First-principles data

When an orthorhombic B2MnV(010) slab (space group Amm2, no. 38) (9.0 Å slab) is calculated with PBEsol (remark: doubtful), the magnetization M is 0.1 μB per atom. When a (11-20) thin film of AgCo (around 8 Å thick, {110} surface in the parent cubic setting) is calculated with PBE, the magnetization M is 0.9 μB per atom. When SrEuTi2O6 (space group Fm-3m) is calculated with PBE, the magnetization M is 0.7 μB per atom. When a WC-type vanadium carbide(11-20) slab (9.8 Å slab) is calculated with r2SCAN, the magnetization M is 0.3 μB per atom.